First-principles data

formula & space group & case & functional & remark & result \\
\hline
CuLaCaTe₃ & P2₁/m, #11 & (010) facet, film 4.3 angstroms in thickness & HSE06 hybrid DFT & - & ionization energy 5.7 eV \\
Hf₆NO & P3̄1c, #163 & substitutional sulfur impurity at the nitrogen site (S(N)), 1/4 substitution & r2SCAN meta-GGA & doubtful & substitution energy 1.7 eV \\
Al₂GaMg₂ & P2/m, #10 & - & vdW-DF & doubtful: it includes the strain energy of another functional's geometry & formation energy 0.0 eV per atom \\
RhIrLa₆O₁₄ & C2/m, #12 & - & r2SCAN meta-GGA & doubtful & formation energy -2.8 eV per atom \\